Calculated properties

## zinc-blende GaAs in F-43m, -1% biaxial strain in the (110) plane
Tersoff (force field) results
total energy per atom referenced to zero strain: 1.914 meV/atom
mean in-plane stress (negative in compression): -1.355 GPa

## rock salt CdS in Fm-3m, cubic, uniaxial strain ∥ [001]: +4.5%
mBEEF results
total energy per atom referenced to zero strain: 8.380 meV/atom
tension-positive uniaxial stress: 2.949 GPa

## HgZn3S2Se2 in Pm, +3% uniaxial strain along [100], other dimensions held
MACE-MPA-0 (machine-learned potential) results
total energy per atom referenced to zero strain: 7.042 meV/atom
tension-positive uniaxial stress: 3.107 GPa

## GeSi$_5$ in I-4m2, tetragonal, uniaxial strain ∥ [110]: -1%
GFN1-xTB (tight binding) results
total energy per atom referenced to zero strain: 0.600 meV/atom
tension-positive uniaxial stress: -0.853 GPa